Compound	Space group	Case	Theory	Volume [Å³/atom]
Ti2WPt3	No. 156	at p = 12 GPa	MACE-MPA-0 (machine-learned potential)	15.0
Ag3Cu3Sn2	Pmmm	-	PBEsol	16.1
ordered In0.8Al0.2P	No. 119	-	PET-OMat-S (machine-learned potential)	25.2
Ba3GeO	No. 221	-	rMS-RPBEl	31.6
ordered GaTe0.625Se0.375	No. 6	Pm site ordering, fraction of unlike pairs = 47%	rev-vdW-DF2	28.7
Mo3IrPtAl3	R3	-	MACE-MPA-0 (machine-learned potential)	15.0
AgBC4N4	No. 215	-	PBEsol	18.4
Hf3NbN4	No. 15	-	PBEsol	11.1